Computed values

Crystal & System & Theory & Remark & Br–H bond length [angstrom] & d(Br–Zr_surf) [angstrom] & Height above the topmost non-hydrogen atom of the adsorbate-free surface [angstrom] \\
\hline
pristine monoclinic ZrO$_{2}$($\bar{1}$11) & Br atom (bonded to H, and to Zr of the surface) of intact adsorbed HBr, areal coverage of 0.75 per square nanometer & r2SCAN+rVV10 & at best metastable, as a reacted form is lower & 1.42 & 3.09 & 1.8 \\